Compound, Space group, Case, Functional, Remark, Work function [eV]
Hf2CoAu, P2_1/m, "(100) surface, 10.0 Å thick film", DFT (PBEsol), -, 4.43
RuIr2Co, I4/mmm, "(100) surface, 3.7 Å thick film", DFT (r2SCAN), doubtful, 5.11